First-principles data

Crystal	Symmetry	Case	Method	Remark	Result
the gas-phase dissociation MoCp2H → MoCpH + Cp	-	-	PBE0-D3(BJ)//ωB97X-D3(BJ)	not checked against measurements; a ground state's spin is unsure	BDE at 0 K 4.90 eV
bixbyite In₂O₃	-	300 K, relaxation-time approximation	r2SCAN + Boltzmann transport (3- and 4-phonon and isotope scattering)	-	frequency below which phonons contribute 10% of κ_L 0.49 THz; frequency below which phonons contribute 50% of κ_L 1.6 THz; frequency below which phonons contribute 90% of κ_L 4.0 THz
reaction of AlH(CH₃)₂ with Si₂Cl₆ to form AlH(SiCl₃)(CH₃) and SiCl₃CH₃ in the gas phase	-	-	ωB97M-V//ωB97X-D3(BJ)	not checked against measurements	activation enthalpy at 298 K relative to the separated reactants on the singlet surface 85.9 kJ mol⁻¹
bare Cu(111)	-	reaction HfCp(NMe2)3 → C11H22HfN3* + H* (by C-H scission; HfCp(NMe2)3 = (cyclopentadienyl)tris(dimethylamido)hafnium) at a full inhibitor layer of butylphosphonic acid (bound by BuPO3H2 → PC4H10O3* + ½ H2; 5.4 per nm²), 1.48 nm² cell, gas at 10 Pa	transition-state theory on r2SCAN+rVV10	not checked against measurements; a surface atom is drawn up, over an unknown barrier; from a constrained structure, not a true saddle; the inhibitors move aside, over an unknown barrier; with estimated vibrations	log10 of the pre-exponential factor for the reaction from the adsorbed state in s⁻¹ at 250 °C 12.7; log10 of the rate constant from the adsorbed state in s⁻¹ at 250 °C -26.9
a-InGaZnO (In:Ga:Zn = 2:1:1)	-	O atom (neighbours Zn at 1.99 Å (which has 4 O), In at 2.08 Å (5 O), In at 2.08 Å (5 O); 2.75 Å from the defect) at an O vacancy (charge 0; the missing O was bonded to 1 In and 2 Ga; nearest metals Ga at 1.6 Å, Ga at 1.6 Å, In at 2.1 Å, Zn at 3.2 Å and In at 3.2 Å)	r2SCAN	not checked against measurements; a learned potential made the glass; with the core hole its sign may differ	initial-state oxygen 1s core-electron binding energy minus its mean value in the film without defects 0.20 eV; change in the atom's initial-state O 1s binding energy on introducing the defect 0.24 eV
Al-for-Ti substitution at the coherent TiSi₂(C54)(001)/O-terminated SiO₂(α-quartz)(0001) interface	-	one solute atom per 0.59 nm², matched at 1:1 surface cells, rotated by 0.1°, SiO2 strained by -2.9% and -3.4%, with a the shortest axis and c the longest	RPBE	not checked against measurements; an idealized interface, with no sites tried inside the SiO2; the solute relaxes over 1 Å off that site	solute binding energy at the most stable site relative to a substitutional site in bulk TiSi₂, negative if bound -2.61 eV
the aqueous cleavage of the Si-N bond of SiH2(NH2)-NHSiH3 (a cluster model of hydrogen-rich nitride or polysilazane) by water (helped by H3PO4)	-	3 further explicit waters, etchant at 1 mol/L, associative path	ωB97M-V/SMD//B3LYP-D4	this method missed its lab check	E_elec(RC) rel. to isolated reactants -61.5 kJ mol⁻¹; relative electronic energy of TS1 (Si–O bond forming, separated reactants = 0) -68.4 kJ mol⁻¹; electronic energy of INT1 (adduct) relative to the isolated reactants -103.6 kJ mol⁻¹; ΔE_elec of transition state TS2 (2-fold H transfer) vs. separated reactants -63.4 kJ mol⁻¹; electronic energy of the adduct intermediate IM2 with respect to the separated reactants -116.7 kJ mol⁻¹; E_elec of the Si–O bond-forming transition state TS3 relative to the sum of the isolated reactant energies -93.4 kJ mol⁻¹
Mo3Al	Pm-3n	free-standing 0.68 nm thick (100) film, 5 atomic layers, both faces Al/Mo-terminated	PBEsol on rescaled r2SCAN geometries	functionals differ widely on its moments	electronic density of states at the Fermi energy, N(E_F) 0.745 states/(eV atom)
surface-bound SiBr₃Cl on silicon-terminated TaSi₂(101̄2)	-	-	detailed balance with unit sticking on rev-vdW-DF2	this method missed its lab check on binding energies	log10 of the rate constant for desorption in s⁻¹ at 200 °C 12.2; log10 of the rate constant for desorption in s⁻¹ at 300 °C 12.9; log10 of the rate constant for desorption in s⁻¹ at 400 °C 13.4
(001) slab of Hf₀.₅Zr₀.₅O₂ in the polar orthorhombic Pca2_1 phase between the VO₂ faces of shorted SrVO₃(001) electrodes	-	8 cation planes thick, ordered alloy, cubic perovskite SrVO3 strained to fit the film, abrupt single-domain model, polarization counted from cubic fluorite, at the interface that the polarization points away from	r2SCAN+rVV10	not checked against measurements; the electrode is strained by up to 6.8%; an electrode reconstructed	number of contacts per unit area between film O and electrode V atoms 7.6 per nm²; closest O(film)···V(electrode) contact 1.79 angstrom; average length of interfacial contacts between O atoms of the film and V atoms of the electrode 1.79 angstrom; number of contacts per unit area between film Hf and electrode O atoms 3.8 per nm²; closest Hf(film)···O(electrode) contact 2.36 angstrom; mean contact distance d(Hf_film–O_electrode) 2.36 angstrom
gas-phase dissociation cyclohexene → C6H9 (SMILES [CH]1C=CCCC1) + H	-	-	CCSD(T)//ωB97X-D3(BJ)	not checked against measurements	BDE at 0 K 3.57 eV
hydroxyl-terminated α-Al₂O₃(0001), 15.3 bridging OH per nm²	-	reaction O-H* + SiH(NMe2)3 → O-SiH(NMe2)2* + HNMe2 (first ligand exchange), 1.37 nm² cell	RPBE//r2SCAN+rVV10	r2SCAN+rVV10 missed its lab check on barriers; a more strongly bound state lies off this path	activation energy with respect to the adsorbed reactant 2.13 eV; E_a,overall incl. desorption (largest energy increase from any state to a later one) 2.51 eV
the reaction COOH* → CO2* + H* on Si-terminated hexagonal MoSi2(10-11)	-	-	rev-vdW-DF2	not checked against measurements; the surface itself rearranges	reaction energy for separately adsorbed reactants and products -0.28 eV
substitutional Re on the Hf site in freestanding 1T-HfS₂ monolayer	-	-	rev-vdW-DF2	not checked against measurements	formation energy when neutral (from hcp Re and hcp Hf) 4.77 eV
a-InGaZnO (In:Ga:Zn = 4:2:3)	-	Ga atom (bonded to 5 O; 3.88 Å from the defect) at interstitial H (charge -1; as H on metal; nearest metals In at 1.7 Å, In at 2.4 Å, In at 3.1 Å, Zn at 3.3 Å and Zn at 3.6 Å)	r2SCAN	such values missed their lab check; a learned potential made the glass; usually not the lowest form at this charge	gallium-71 quadrupolar coupling C_Q 13.6 MHz; asymmetry parameter η of the electric field gradient tensor 0.45
a-InGaZnO (In:Ga:Zn = 2:1:3)	-	O atom (bonded to 2 In and 2 Zn at 1.98 to 2.21 Å) (the higher in coupling of 2 such), defect-free, quenched sample 2	r2SCAN	such values missed their lab check; a learned potential made the glass	¹⁷O C_Q -1.48 MHz; asymmetry parameter η of the electric field gradient tensor 0.62
a-InGaZnO (In:Ga:Zn = 1:1:4)	-	In atom (bonded to 5 O at 2.08 to 2.23 Å), defect-free, quenched sample 1	LAK on r2SCAN geometries	such values missed their lab check, which had only other elements; a learned potential made the glass	quadrupole coupling constant C_Q of ¹¹⁵In 162 MHz
gaseous Cu3(C5HF6N2)3 in the saturated vapor over solid Cu3(C5HF6N2)3 (C5HF6N2 has SMILES FC(F)(F)c1cc(C(F)(F)F)[n-]n1)	-	molecular crystal, space group P-1, 2 formula units per primitive cell	r2SCAN+rVV10//rev-vdW-DF2	the same calculation in rev-vdW-DF2 missed its lab check on differences between like compounds; melting and decomposition are ignored; a very soft mode may overstate the entropy and pressure	mole fraction at T(P_vap = 1 Torr) 1
amorphous SiO₂ with 4.1 OH per 100 Å² of surface	-	reaction [C2H3O2]* + HfCpCl3 → Cl* + [C2H3O2]Hf(C5H5)Cl2 (HfCpCl3 = trichloro(cyclopentadienyl)hafnium) at a full inhibitor layer of acetic acid (bound by AcOH + OH* → C2H3O2* + H2O; 3.4 per nm²), less one molecule per cell,, 1.45 nm² cell	ωB97M-V//r2SCAN+rVV10	not checked against measurements; an unconfirmed saddle; one patch of a glass that a learned potential made; the slab has a lower form	transition-state energy relative to the separated reactants -0.08 eV; energy barrier with respect to the adsorbed state 0.95 eV
*Ru(C₆H₆) → *Ru + *C₆H₆ on Ru(101̄5)	-	-	r2SCAN+rVV10//rev-vdW-DF2	this method puts whole depositions too far uphill	reaction energy for separately adsorbed reactants and products 0.20 eV
gas-phase dissociation RhMe(CO)2⁻ → Rh(CO)2 + CH3⁻	-	-	ωB97M-V//ωB97X-D3(BJ)	not checked against measurements	dissociation energy at 0 K 3.44 eV
dimerized Si(100)-(2×1) slab with one Si–OH and one Si–H bond per dimer (all Si–OH on the same side of the row)	-	band of the symmetric Si-O stretch of O bonded to two Si (mixed with the symmetric Si-C stretch of CH3 bonded to Si; motion of the slab's own bonds; one mode per cell) at the reacting site after the step O-H* + SiMe3(NMe2) → O-SiMe3* + HNMe2, 1.2 nm² cell	rev-vdW-DF2	the product may have lower forms	avg. bond length (stretching bonds) 1.667 angstrom
alpha-Ge	-	point defect Ru_{Ge}, at the measured lattice, charge 0	r2SCAN	-	avg. Bader charge (4 Ge sites, 2.4 Å from defect center) 0.09 e; avg. Bader charge (12 Ge sites, 4.0 Å from defect center) -0.01 e; Bader atomic charge at a single Ge site (distance to defect centre: 4.7 Å) 0.00 e
H_i defect in amorphous In-Ga-Zn oxide, cation ratio In:Ga:Zn = 2:2:1	-	168-atom sample no. 6	HSE06	a learned potential made the glass; not checked against measurements; the RPA puts such levels lower in energy	charge transition level ε(+1/-1) below the CBM using the lowest-energy site of each charge state (-1 state restricted to the hydride) -0.78 eV; defect level +1/-1 below E_C (positive = below the CBM), with each charge state at its minimum-energy site -0.53 eV